{"compound": "zinc-blende HgSe", "space_group": "F-43m", "system": "(110) surface, 15.5 Å film", "method": "PBE+D3(BJ)", "electron affinity [eV]": 5.09}
{"compound": "Ga4AlAs5(100) surface", "space_group": "#44", "system": "slab thickness = 4.0 Å", "method": "HSE06@PBE", "electron affinity [eV]": 3.38}
{"compound": "Cd2SSe(11-20) surface", "space_group": "#160", "system": "slab thickness = 6.4 Å", "method": "HSE06", "electron affinity [eV]": 3.85}
{"compound": "alumina(11-20) surface", "space_group": "#160", "system": "slab thickness = 9.1 Å", "method": "HSE06@PBE", "electron affinity [eV]": 2.83, "measured": "Al2O3 (phase not stated): electron affinity 1.92 eV"}
{"compound": "zinc-blende SiGe(110) surface", "system": "H-passivated thin film, t = 9.9 Å", "method": "HSE06", "electron affinity [eV]": 3.15}
{"compound": "rutile tin dioxide(100) surface", "space_group": "#136", "system": "slab thickness = 11.9 Å", "method": "PBEsol+D3(BJ)", "electron affinity [eV]": 6.60, "measured": "SnO2 (P42/mnm): electron affinity 4.8 eV"}
{"compound": "Ge2SSe", "space_group": "#26", "system": "2D sheet, 2L", "method": "HSE06@PBE", "remark": "doubtful", "electron affinity [eV]": 3.23}
{"compound": "yttrium tantalate(100) surface", "space_group": "#4", "system": "slab thickness = 5.1 Å", "method": "HSE06@PBE", "electron affinity [eV]": 3.20}